Simulation summary

amorphous InGaZnO$_{4}$ quenched at 270 K/ps, Zn atom (bonded to 4 O; 3.86 Å from the defect) at an O vacancy (charge 0; the missing O was bonded to 2 In and 1 Ga; nearest metals In at 1.0 Å, In at 2.2 Å, Ga at 2.9 Å, Ga at 3.4 Å and Zn at 3.7 Å)
functional: HSE06 on r²SCAN geometries
remark: such values missed their lab check; a learned potential made the glass; the structure isn't a minimum in HSE06
⁶⁷Zn C_Q: -23.6 MHz

amorphous In-Ga-Zn oxide (In:Ga:Zn = 2:1:3), In atom (bonded to 6 O at 2.08 to 2.32 Å), defect-free, quenched sample 2
functional: r2SCAN
remark: such values missed their lab check, which had only other elements; a learned potential made the glass
quadrupole coupling constant C_Q of ¹¹⁵In: 195 MHz
electric field gradient asymmetry parameter: 0.06

(-122) twin plane in monoclinic HfO$_{2}$
functional: HSE06
remark: not checked against measurements
grain boundary energy per unit area: 1.054 J m-2

wurtzite-type GaN with magnesium substituted on 12.5% and molybdenum on 4.17% of the cation sites, unstressed, disorder represented by a single Ga$_{40}$Mg$_{6}$Mo$_{2}$N$_{48}$ quasirandom cell
functional: HSE06
remark: not checked against measurements
a-axis lattice parameter: 3.221 Å
c lattice parameter: 5.195 Å

amorphous indium gallium oxide with an atomic In:Ga ratio of 1:5, O atom (bonded to 3 Ga at 1.89 to 1.91 Å) (the lower in coupling of 2 such), sample 1, generated by quenching, no defect introduced
functional: LAK on r²SCAN geometries
remark: such values missed their lab check; a learned potential made the glass
nuclear quadrupole coupling constant C_Q of ¹⁷O: 4.17 MHz

OH-terminated amorphous Al$_{2}$O$_{3}$ (7.2 OH nm⁻²), full inhibitor layer of methanesulfonic acid (bound by MeSO3H + OH* → CH3SO3* + H2O), supercell area 1.11 nm², surface density 3.6 molecules per nm²
functional: ωB97M-V//r²SCAN+rVV10
remark: r2SCAN+rVV10 missed its lab check on layers' densities and losses; one patch of a glass that a learned potential made; the slab has a lower form
mean energy of reaction per molecule: -1.08 eV
adsorption reaction energy of the weakest-bound molecule in the layer (negative = exothermic): -0.83 eV

peroxo defect of charge +2 arising from hole self-trapping in noncrystalline In-Zn oxide (In:Zn molar ratio 1:2), Fermi level at the conduction band minimum, against the perfect film
functional: r2SCAN
remark: a learned potential made the glass; not checked against measurements, and a related check on crystals missed
standard deviation over sites at the top of the valence band of the formation energy (charge +2): 0.27 eV

(101)-oriented alpha-cristobalite SiO$_{2}$ with 4.9 Q3 Si-OH surface sites per nm², band of the N-N stretch of NH2 bonded to Hf and N (mixed with the wag of NH2 bonded to Hf and N; one mode per cell) at the reacting site after the step O-HfCl3* + N2H4 → O-HfCl2(NHNH2)* + HCl (earlier: HfCl4 binds at O-H and loses Cl as HCl), 1.6 nm² surface cell
functional: PBEsol
remark: such values missed their lab check in r2SCAN+rVV10; the product may have lower forms
harmonic vibrational frequency: 894 cm^-1

an O vacancy near the interface of amorphous HfO2 on amorphous In3GaZn2O8, 6.0 Å into the amorphous HfO2 from interface 2, total charge +2, reaction: H in the O vacancy + H on a nearby anion → the vacancy + H2
functional: r2SCAN
remark: one path at one site in one model; only H's modes are counted; not checked against measurements
zero-point energy correction to the forward activation energy, with hydrogen: -0.154 eV
forward-barrier shift from zero-point motion with deuterium: -0.109 eV
ZPVE correction to the reverse reaction barrier with H: -0.044 eV
ΔZPE of the reverse barrier with deuterium: -0.031 eV
ZPE correction to the reaction energy (H): -0.110 eV
ZPE(final state) − ZPE(initial state), D isotope: -0.078 eV

Y + Tl system (two neutral atoms in free space), lowest unrestricted SCF solution located
functional: scalar-relativistic r²SCAN
number of excess majority-spin electrons at a distance of 0.8 Å: 0.00
number of excess majority-spin electrons at a distance of 0.9 Å: 0.00
number of excess majority-spin electrons at a distance of 1 Å: 0.00
number of excess majority-spin electrons at a distance of 1.1 Å: 0.00
number of excess majority-spin electrons at a distance of 1.2 Å: 2
number of excess majority-spin electrons at a distance of 1.3 Å: 2

electron-impact cracking of SnF$_{2}$I gas to SnFI⁺ + F + 2e⁻
functional: r²SCAN-D4//ωB97X-D3(BJ)
remark: not checked against measurements
thermochemical threshold at 0 K: 12.36 eV

Pd$_{2}$SrGe$_{2}$ (I4/mmm), r²SCAN geometry
functional: r²SCAN + Boltzmann transport with a constant mean free path
remark: not checked against measurements
orbital contribution to the transverse MR ratio (3-axis avg., B·λ = 100 T·nm): 1.3 %
orbital contribution to the transverse MR ratio (3-axis avg., B·λ = 1000 T·nm): 35 %
relative resistivity change from orbital motion in a longitudinal magnetic field, averaged over three axes at Bℓ = 100 T nm: 0.75 %
relative resistivity change from orbital motion in a longitudinal magnetic field, averaged over three axes at Bℓ = 1000 T nm: 16 %

the gas-phase dissociative ionization e⁻ + Ti(allyl)Cl3 → TiCl3 + allyl⁺ + 2 e⁻
functional: r²SCAN-D4//ωB97X-D3(BJ)
remark: not checked against measurements
thermochemical threshold at 0 K: 10.15 eV

AlN (wurtzite), In content 50% of cation sites, unstressed, disorder represented by a single Al$_{24}$In$_{24}$N$_{48}$ quasirandom cell
functional: LDA
v$_{L}$ along c at constant D: 7.53 km s⁻¹

bare TiN(100) surface, ordered monolayer of the phosphonic acid C18H39O3P (R-PO(OH)2 → RPO3* + H2, R = octadecyl), coverage 4.48 molecules nm⁻², 2 per surface cell
functional: BEEF-vdW on rev-vdW-DF2 geometries
remark: this kind of calculation missed its lab check; such changes were mostly too negative; includes a rearrangement of the surface
ΔWF upon coating: 0.77 eV

CaAl$_{2}$ (Fd-3m), migration of a lattice Ca atom into a neighboring V_Ca site, jump vector (0.25, 0.25, 0.25) in fractional coordinates, jump length 3.46 Å
functional: RPBE
remark: not checked against measurements
migration barrier: 0.58 eV

3C-SiC (F-43m) with P on 1.56% of the C sites (7.6×10²⁰ cm⁻³), periodic array of neutral dopants, at the undoped r2SCAN lattice, no spin-orbit coupling
functional: TASK on r²SCAN geometries
remark: not checked against measurements
calculated energy gap of the pure host crystal: 1.990 eV

amorphous MoO3 with 4.1 OH per nm² (a model of molybdenum's native oxide), reaction SiMe2(NMe2)2 → SiC6H18N2(H)* (in which the surface's O-H bond parts, with what it took from the surface in brackets; SiMe2(NMe2)2 = bis(dimethylamino)dimethylsilane), 1.46 nm² cell, gas at 10 Pa
functional: transition-state theory on optB88-vdW//r²SCAN+rVV10
remark: r2SCAN+rVV10 missed its lab check on sticking probabilities; an electron probably moves on adsorption; no saddle was found; one patch of a glass that a learned potential made; the adsorbed molecule is an ion; the product can fall back, so it assumes a further step that takes 1 s
log10 of the net turnover frequency in s⁻¹ at 150 °C, neglecting competing reactions: 4.3
log10 of the net turnover frequency in s⁻¹ at 250 °C, neglecting competing reactions: 1.3
log10 of the net turnover frequency in s⁻¹ at 350 °C, neglecting competing reactions: -1.2
log10 of the net turnover frequency in s⁻¹ at 450 °C, neglecting competing reactions: -3.1

4H-SiC (P63mc), Mg on C's site, 4H polytype, quasi-cubic (k) C site, charge +4, Mg relaxed off the site, like an interstitial beside a vacancy, no free-carrier scattering, averaged over directions
functional: HSE06 (partly with r²SCAN force constants) + T-matrix and Boltzmann transport
remark: the same calculation in r2SCAN missed its lab check on dopants that give free carriers; the defect's scattering is probably a little low; from a small supercell, whose images affect the defect strongly; rough, as an atom is too loosely held to be harmonic
defect density threshold for 10% suppression of κ$_{ph}$ at T = 300 K: 1.8e+18 cm⁻³
defect density threshold for 50% suppression of κ$_{ph}$ at T = 300 K: 3e+19 cm⁻³

N on O's site in a stack of monoclinic HfO$_{2}$(001) between TaC(001) electrodes, within the monoclinic HfO$_{2}$ layer, d = 9.1 Å from the electrode's outermost plane, interface 1, 3 Hf neighbours, 7.5×10¹³ cm^-2
functional: LAK
remark: one site in one model; not checked against measurements
defect formation energy for electrons exchanged with the electrode Fermi level, with respect to N$_{2}$ and O$_{2}$ molecules: 2.90 eV

ordered Hf$_{0.5}$Zr$_{0.5}$O$_{2}$ (Pc), O-site F next to Hf-site Si, ordered alloy, lowest-energy configuration for each charge state
functional: HSE06
remark: not checked against measurements
hydrostatic strain-induced shift in formation energy for charge state q = +1 at ΔV/V = -1.5%, with E$_{F}$ at the valence band maximum: 96 meV
hydrostatic strain-induced shift in formation energy for charge state q = +1 at ΔV/V = +1.5%, with E$_{F}$ at the valence band maximum: -108 meV
ΔE$_{form}$ (-2% biaxial strain, (001) plane, q = +1, E$_{F}$ at VBM): 151 meV
ΔE$_{form}$ (+2% biaxial strain, (001) plane, q = +1, E$_{F}$ at VBM): -248 meV
strain-induced shift in formation energy for charge state q = +1 with E$_{F}$ at the valence band maximum, uniaxial stress along [100], ε = -1%: 78 meV
strain-induced shift in formation energy for charge state q = +1 with E$_{F}$ at the valence band maximum, uniaxial stress along [100], ε = +1%: -86 meV

H interstitial defect in amorphous In$_{2}$O$_{3}$, 180-atom supercell, sample 1
functional: r2SCAN
remark: a learned potential made the glass; not checked against measurements
average energy across every O site relative to the most stable form found, +1 charge state: 0.88 eV
SD of the energy over all O sites, q = +1: 0.38 eV

tellurobismuthite (bismuth(III) telluride), As interstitial
functional: r²SCAN+rVV10
Bader charge on As for defect charge state q = +3: 0.27 e
Bader charge on As for defect charge state q = -1: -0.32 e

Be-doped tetragonal (P42/nmc) Hf$_{0.5}$Zr$_{0.5}$O$_{2}$ with Be on 6.25% of cation sites and compensating vacancies on 3.12% of O sites, unstressed, disorder represented by a single Hf$_{15}$Zr$_{15}$Be$_{2}$O$_{62}$ quasirandom cell
functional: LDA
remark: the same calculation in r2SCAN+rVV10 missed its lab check; functionals disagree widely
tr(ε^S)/3 (static, relative): 36.0
ε$_{min}$^S (static, smallest principal value): 21.9
intermediate principal low-frequency dielectric constant at constant strain, ionic plus electronic: 35.7
largest principal static relative permittivity ε^S: 50.4